Simulation summary

pyrochlore In<sub>2</sub>Ge<sub>2</sub>O<sub>7</sub> | HSEsol | E<sub>form</sub>: -1.77 eV/atom
Sr<sub>5</sub>(PO<sub>4</sub>)<sub>3</sub>Cl in P6<sub>3</sub>/m | r²SCAN | E<sub>form</sub>: -3.17 eV/atom
Ba<sub>2</sub>ScRuAsO<sub>3</sub> in P4/nmm | r2SCAN+rVV10 | E<sub>form</sub>: -2.63 eV/atom
Ca<sub>2</sub>Hf<sub>2</sub>Al<sub>6</sub>C<sub>7</sub> in P-3m1 | r²SCAN | net spin moment: 0.00 μ_B/atom
Mg<sub>3</sub>Os<sub>2</sub>O<sub>8</sub> in C2/m, (20-1) slab | r²SCAN | surface energy per unit area: 1.08 J/m²
Zr<sub>9</sub>Be<sub>8</sub>PbSi<sub>8</sub>Bi in P-3m1 | r²SCAN | V/N: 16.3 Å³ per atom
MgIn10Se8S8 in R-3m | r2SCAN+rVV10 | calculated E<sub>g</sub>^dir: 0.66 eV
1T-PdSe2 in P-3m1 | r2SCAN+rVV10 | modulus of rigidity (G): 29 GPa | tensile modulus: 75 GPa